Compound & Symmetry & System & Method & Remark & Result \\
\hline
LiNbO3-type NiTiO₃ & - & N substitutional on O, 1/24 substitution & DFT (r2SCAN) & not the ground state & net spin moment of the cell 15 μB; largest spin moment on one atom 1.649 μB \\
In7AlAs8 & R3m & neutral As vacancy (site 7 of 8), 48-atom cell & DFT (PBEsol) & doubtful: the moment doesn't fit the electron count, so bands are partly filled on this k-mesh & net spin moment of the cell 0.631 μB; largest spin moment on one atom 0.059 μB \\
ScRhZn₄ intermetallic & F4̄3m, cubic & neutral Sc-on-Rh antisite, cell size N_atoms = 24 & DD-r²SCANH & doubtful & net spin moment of the cell 2 μB \\
rubidium magnesium iridium chloride RbMgIrCl₆ & P312, trigonal & neutral Cl vacancy, cell size N_atoms = 27 & r²SCAN+D3(BJ)-ATM & - & net spin moment of the cell 1 μB; largest spin moment on one atom 0.616 μB \\
actinium gallium fluoride AcGaF₆ & R3̄m, rhombohedral & neutral O interstitial, cell size N_atoms = 24 & PBEsol+SOC & - & net spin moment of the cell 2 μB; largest spin moment on one atom 1.316 μB; largest orbital moment on one atom, in size 0.004 μB \\
Mg₂Zn₄S₅Te & P3, trigonal & In substitutional on Mg (4-fold site), 1/6 substitution & PBEsol+U & - & net spin moment of the cell 0.925 μB; largest spin moment on one atom 0.242 μB \\
La2WO6 & P21/c & Cl substituting for O (site 2 of 3), 4.17% Cl & DFT (r2SCAN) & - & net spin moment of the cell 1 μB \\
stannite Cu2HgGeS4 & I-42m & V substituting for Hg, 1 in 5 & r²SCAN+D3(BJ)-ATM & doubtful: the run may have ended in a false, metastable or unconverged electronic or spin state & net spin moment of the cell 2.926 μB; largest spin moment on one atom 2.328 μB \\
antiperovskite Ca₃SnO & - & C substitutional on O, 1/8 substitution & DFT (LDA) & doubtful: the moment doesn't fit the electron count, so bands are partly filled on this k-mesh & net spin moment of the cell 1.21 μB; largest spin moment on one atom 0.179 μB \\
Ga₄Al₃P₄As₃ & R3m, rhombohedral & Pb substitutional on Al (site 3 of 3), 1/9 substitution & DFT (PBEsol) & doubtful: the k-mesh, or the interpolation on it, may be too coarse & net spin moment of the cell 0.240 μB; largest spin moment on one atom 0.028 μB \\
cubic WO₃ & - & Pt substitutional on W, 25% Pt-doped & DFT (r2SCAN) & - & net spin moment of the cell 2 μB; largest spin moment on one atom 0.507 μB \\
zirconium sulfide ZrS₃ & P2₁/m, monoclinic & Mn substitutional on S (site 1 of 3), 1/24 substitution & hybrid DFT (HSE06) & doubtful & net spin moment of the cell 5 μB \\
NbIrNi₄ intermetallic & F4̄3m, cubic & neutral Ni vacancy, cell size N_atoms = 24 & DFT (PBEsol) & doubtful & net spin moment of the cell 0.889 μB \\
uranium scandium sulfide UScS₃ & Cmcm, orthorhombic & As substitutional on S (site 1 of 2), 16.7% As-doped & HSE12 & - & net spin moment of the cell 4.878 μB; largest spin moment on one atom 2.337 μB \\
K3AuSe2 & R-3c & neutral K vacancy, 24-atom cell & DFT (r2SCAN) & - & net spin moment of the cell 1 μB; largest spin moment on one atom 0.086 μB \\
AgCu2Cl4 & P-42m & neutral Ag vacancy, 28-atom cell & HSEsol & - & net spin moment of the cell 5 μB; largest spin moment on one atom 0.449 μB \\
magnesium scandium hafnium oxide MgSc₆HfO₁₂ & C2, monoclinic & neutral Hf-on-Sc antisite (site 2 of 4), cell size N_atoms = 40 & DFT (r2SCAN) & - & net spin moment of the cell 1 μB; largest spin moment on one atom 0.192 μB \\
Sr₂InSbO₆ & C2/m, monoclinic & P substitutional on O (3-fold site), 1/18 substitution & r²SCAN+D4 & - & net spin moment of the cell 1 μB; largest spin moment on one atom 0.482 μB \\
barium vanadium oxide Ba₂V₃O₉ & P2₁, monoclinic & Nb substitutional on vanadium (site 3 of 3), 1/6 substitution & TASK & - & net spin moment of the cell 2 μB; largest spin moment on one atom 1.894 μB \\
iron aluminum silicide Fe₃Al₂Si₃ & P1̄, triclinic & Sn substitutional on Al (15-fold site), 1/8 substitution & GAM & - & net spin moment of the cell 1.007 μB; largest spin moment on one atom 0.408 μB \\
rhombohedral Al4C3 & R-3m & V substituting for Al (4-fold site), 1 in 36 & TM & - & net spin moment of the cell 2 μB; largest spin moment on one atom 1.438 μB \\
ilmenite MgTiO₃ & - & Br substitutional on O, 1/24 substitution & DFT (PBEsol) & - & net spin moment of the cell 1 μB; largest spin moment on one atom 0.300 μB \\
rhombohedral LaAlO₃ & - & Nb substitutional on La, 1/8 substitution & TM & - & net spin moment of the cell 2 μB; largest spin moment on one atom 1.446 μB \\
SiO2 & I-42d & Bi substituting for Si, 1 in 16 & DFT (LDA) & - & net spin moment of the cell 1 μB; largest spin moment on one atom 0.134 μB \\